## SnGeSe2 in Cm, No. 8
MACE-MPA-0 (machine-learned potential) results
remark: doubtful; without LO-TO splitting
maximum zone-center phonon frequency (no LO-TO splitting): 149 cm⁻¹

## GeCSi10 in Cm, No. 8, +3.38% shear strain between [010] and [001]
PET-MAD-S 1.6 (machine-learned potential) results
remark: without LO-TO splitting
maximum zone-center phonon frequency (no LO-TO splitting): 670 cm⁻¹

## Hf2GeO6 in I4/mmm, No. 139
SevenNet-0 (machine-learned potential) results
remark: without LO-TO splitting
maximum zone-center phonon frequency (no LO-TO splitting): 654 cm⁻¹

## CoNi3GeSi3 in Pm, No. 6
MACE-MPA-0 (machine-learned potential) results
remark: without LO-TO splitting
maximum zone-center phonon frequency (no LO-TO splitting): 359 cm⁻¹

## Ba2Bi2Te5 in P-3m1
r2SCAN+rVV10 results
remark: without LO-TO splitting
maximum zone-center phonon frequency (no LO-TO splitting): 109 cm⁻¹

## FeCo6Pt in P4/mmm, No. 123
EAM (force field) results
remark: without LO-TO splitting
maximum zone-center phonon frequency (no LO-TO splitting): 303 cm⁻¹

## Ta4Ge3C in P-43m, No. 215
DFT-LDA results
remark: without LO-TO splitting
maximum zone-center phonon frequency (no LO-TO splitting): 582 cm⁻¹

## YCl3, freestanding sheet
DFT (r2SCAN) results
remark: without LO-TO splitting
maximum zone-center phonon frequency (no LO-TO splitting): 311 cm⁻¹

## ZnReS4 in P2/m, No. 10
PET-OMat-S (machine-learned potential) results
remark: without LO-TO splitting
maximum zone-center phonon frequency (no LO-TO splitting): 365 cm⁻¹

## HfZr3S8 in R-3m, No. 166
SevenNet-0 (machine-learned potential) results
remark: without LO-TO splitting
maximum zone-center phonon frequency (no LO-TO splitting): 270 cm⁻¹

## TiS2 in P-3m1, No. 164, +2.4% biaxial strain in the (0001) plane, other dimensions held
DFT-LDA results
remark: without LO-TO splitting
maximum zone-center phonon frequency (no LO-TO splitting): 369 cm⁻¹

## SnTi4C3Ge2 in P3m1, No. 156
PET-MAD-S 1.6 (machine-learned potential) results
remark: without LO-TO splitting
maximum zone-center phonon frequency (no LO-TO splitting): 716 cm⁻¹